Compound & Symmetry & System & Functional & Result & observed \\
\hline
BaSmRu & Pbcm & - & DFT-PBEsol & mass per unit volume 7.65 g/cm³; electronic density of states at the Fermi level N(E$_F$) 0.65 per eV per atom & - \\
intermetallic Zr$_6$AuPb & Pm$\bar{3}$ & - & DFT (r2SCAN) & mass per unit volume 9.06 g/cm³; formation energy ΔE$_{cp}$ relative to the most competing phases -9 meV per atom; cohesion energy 5.37 eV atom⁻¹; electronic density of states at the Fermi level N(E$_F$) 0.39 per eV per atom & - \\
RbPtBi & P213 & - & DFT (r2SCAN) & mass per unit volume 8.08 g/cm³; cohesion energy 3.28 eV atom⁻¹; electronic density of states at the Fermi level N(E$_F$) 0.22 per eV per atom & - \\
calcium iron oxide (Ca$_2$Fe$_3$O$_7$) & P$\bar{1}$ & - & r2SCAN+U & mass per unit volume 4.64 g/cm³; formation energy ΔE$_{cp}$ relative to the most competing phases 46 meV per atom & - \\
PbO$_2$ (lead(IV) oxide) & P$\bar{3}$m1 & no spin & DFT (r2SCAN) & mass per unit volume 8.73 g/cm³; cohesion energy 3.65 eV atom⁻¹ & PbO2 (P42/mnm): cohesive energy 970.7 kJ/mol (standard enthalpy of atomisation at 298 K); PbO2 (plattnerite (tetragonal), P42/mnm): density 9.4 g/cm³ \\
Ba5Mn2O9 & Imm2 & - & r2SCAN+U & mass per unit volume 6.08 g/cm³ & - \\
tetragonal PbTiO3 & P4mm & - & r2SCAN+rVV10 & mass per unit volume 7.96 g/cm³; formation energy ΔE$_{cp}$ relative to the most competing phases -40 meV per atom; cohesion energy 5.91 eV atom⁻¹ & density 7.999 g/cm³ (tetragonal, single crystal) \\
Lu$_2$HfH$_2$O$_4$ & P4$_2$/nmc & - & r2SCAN+rVV10 & mass per unit volume 9.67 g/cm³; formation energy ΔE$_{cp}$ relative to the most competing phases 89 meV per atom; cohesion energy 6.42 eV atom⁻¹ & - \\
potassium vanadium molybdenum oxide (KVMo$_2$O$_8$) & P$\bar{3}$m1 & - & r2SCAN+rVV10 & mass per unit volume 3.59 g/cm³; cohesion energy 5.69 eV atom⁻¹ & - \\
copper zinc gallium sulfide (CuZnGaS$_3$) & C222$_1$ & - & DFT (r2SCAN) & mass per unit volume 4.32 g/cm³; formation energy ΔE$_{cp}$ relative to the most competing phases 3 meV per atom; cohesion energy 3.64 eV atom⁻¹ & - \\
Cs$_2$CrO$_4$ (caesium chromate) & C2/m & - & DFT (r2SCAN) & mass per unit volume 4.20 g/cm³; formation energy ΔE$_{cp}$ relative to the most competing phases 27 meV per atom; cohesion energy 4.46 eV atom⁻¹ & Cs2CrO4 (orthorhombic, Pnma): density 4.237 g/cm³ (298 K) \\
Rb$_2$BrF & R$\bar{3}$m & - & r2SCAN+rVV10 & mass per unit volume 3.79 g/cm³; formation energy ΔE$_{cp}$ relative to the most competing phases 54 meV per atom; cohesion energy 3.40 eV atom⁻¹ & - \\
Ba2Mn2As2O & C2/m & - & DFT (r2SCAN) & mass per unit volume 5.65 g/cm³; formation energy ΔE$_{cp}$ relative to the most competing phases -21 meV per atom; cohesion energy 4.25 eV atom⁻¹ & - \\
K2(NH3)H2 & P3m1 & - & DFT-PBE & mass per unit volume 1.27 g/cm³; formation energy ΔE$_{cp}$ relative to the most competing phases 49 meV per atom; cohesion energy 2.51 eV atom⁻¹ & - \\
LaBiO$_2$I$_2$ & P4mm & - & r2SCAN+rVV10 & mass per unit volume 6.87 g/cm³; formation energy ΔE$_{cp}$ relative to the most competing phases 20 meV per atom; cohesion energy 4.62 eV atom⁻¹ & - \\
scandium uranium oxide (ScUO$_4$) & I4$_1$/amd & - & DFT-PBEsol & mass per unit volume 8.43 g/cm³; electronic density of states at the Fermi level N(E$_F$) 0.97 per eV per atom & - \\
calcium manganese oxide (Ca$_4$MnO$_5$) & R$\bar{3}$m & - & DFT (r2SCAN) & mass per unit volume 3.73 g/cm³; formation energy ΔE$_{cp}$ relative to the most competing phases 25 meV per atom; cohesion energy 5.51 eV atom⁻¹ & - \\
palladium neptunium telluride (PdNpTe) & P6$_3$/mmc & - & DFT-PBE & mass per unit volume 11.09 g/cm³; formation energy ΔE$_{cp}$ relative to the most competing phases 152 meV per atom; electronic density of states at the Fermi level N(E$_F$) 0.68 per eV per atom & - \\
NaBe2AlTe4 & Pc & - & r2SCAN+rVV10 & mass per unit volume 4.37 g/cm³; formation energy ΔE$_{cp}$ relative to the most competing phases 88 meV per atom; cohesion energy 3.38 eV atom⁻¹ & - \\
galena (PbS) & Fm-3m & - & r2SCAN+rVV10 & mass per unit volume 7.58 g/cm³; cohesion energy 3.76 eV atom⁻¹ & density 7.5 g/cm³ (300 K), cohesive energy 570 kJ/mol (heats of formation) \\
NaBi(CO$_3$)$_2$ & P$\bar{4}$2m & - & DFT (r2SCAN) & mass per unit volume 3.37 g/cm³; formation energy ΔE$_{cp}$ relative to the most competing phases 67 meV per atom; cohesion energy 5.07 eV atom⁻¹ & - \\
rubidium lithium scandium chloride (Rb$_2$LiScCl$_6$) & Fm$\bar{3}$m & - & r2SCAN+rVV10 & mass per unit volume 2.89 g/cm³; formation energy ΔE$_{cp}$ relative to the most competing phases -18 meV per atom; cohesion energy 3.96 eV atom⁻¹ & - \\
intermetallic LaNi$_8$ & R3m & - & DFT (r2SCAN) & mass per unit volume 8.43 g/cm³; formation energy ΔE$_{cp}$ relative to the most competing phases 82 meV per atom; cohesion energy 4.65 eV atom⁻¹; electronic density of states at the Fermi level N(E$_F$) 0.92 per eV per atom & - \\
CuSbCl$_4$ & I4$_1$/a & - & DFT (r2SCAN) & mass per unit volume 4.02 g/cm³; cohesion energy 2.73 eV atom⁻¹ & - \\